Computed values

Task: estimate the rev-vdW-DF2 result for *Nb(CH₃)Cl₂ → *NbCl₂ + *CH₃ on the Si-terminated (101̄2) facet of NbSi₂.
Answer: Nb-C distance in the transition state (breaking bond) 3.29 Å, magnitude of the transition state's imaginary frequency (rigid slab) 144 cm-1, net Bader charge on the adsorbate in the transition state -0.45 e and zero-point correction to the forward barrier -0.03 eV